Calculated properties

Sr3Pt4Al4 (space group No. 121) was studied in r2SCAN+SOC, where its density of electronic states g(E) within roughly 0.4 eV on either side of the Fermi level equals 0.410 states/eV per atom.

Within optB88-vdW, Se substituting for S (site 2 of 3) in NbW2S3Te3 (space group Cm) (1 in 9) is found to have a density of electronic states g(E) within roughly 0.4 eV on either side of the Fermi level of 0.351 states/eV per atom.

Within DFT-HSE06, a neutral Ga-on-Sc antisite (Ga_Sc) (next to 2 Ga, 1 Se and 3 Te) in Sc4GaTe2Se (space group No. 10) (32-atom cell) is found to have a density of electronic states g(E) within roughly 0.4 eV on either side of the Fermi level of 0.296 states/eV per atom.

Within HSEsol, Sr2N2I (space group No. 2) is found to have a density of electronic states g(E) within roughly 0.4 eV on either side of the Fermi level of 0.233 states/eV per atom.

Within DFT-HSE06, Al substituting for Si in La2RhSi3 (space group P6/mmm) (1 in 12) is found to have a density of electronic states g(E) within roughly 0.4 eV on either side of the Fermi level of 0.376 states/eV per atom.

A neutral Ir vacancy defect (v_Ir) in NbIrCu4 (space group No. 216) (24-atom cell) was studied in DFT-r2SCAN, where its density of electronic states g(E) within roughly 0.4 eV on either side of the Fermi level equals 0.449 states/eV per atom.

A Pb substitutional on Sn (Pb_Sn) in Ti2SnN (space group No. 194) (1 in 8) was studied in OFR2, where its density of electronic states g(E) within roughly 0.4 eV on either side of the Fermi level equals 0.642 states/eV per atom.

Within WC, a neutral La vacancy (site 4 of 4) in CaLa9Y2 (space group P4/mmm) (24-atom cell) is found to have a density of electronic states g(E) within roughly 0.4 eV on either side of the Fermi level of 1.586 states/eV per atom.